Computed values

[DFT (r2SCAN)] Sr2SnTiO6 (space group Pmm2) (remark: doubtful): conduction-band effective mass = 1.07 mₑ
[DFT (PBE)] rhombohedral ordered Na0.5Li0.5NbO3 (space group R3, No. 146), (11-20) in-plane biaxial strain of +1.6%, no out-of-plane cell relaxation: conduction-band effective mass = 1.24 mₑ
[mBJ] trigonal ordered Hg0.25Zn0.75S (space group P3m1, No. 156), +0.75% biaxial strain parallel to (0001): conduction-band effective mass = 0.27 mₑ
[DFT (r2SCAN)] M'-LuTaO4 (space group P2/c), +0.5% uniaxial strain along [010]: conduction-band effective mass = 2.06 mₑ